First-principles data

Calculations on AlBP2 [Imm2] with r²SCAN (remark: doubtful: it includes the strain energy of another functional's geometry) yield a formation energy per atom of -0.13 eV/atom.
With r²SCAN, we obtain for Sn2PbO4 [P42/mbc] a formation energy per atom of -1.19 eV/atom.
With GGA-PBEsol, we obtain for SnPbSi4C3Ge3 [Cm] a formation energy per atom of 0.45 eV/atom.
With GGA-PBEsol, we obtain for In2Al2PAs3 [Cm] a formation energy per atom of -0.32 eV/atom.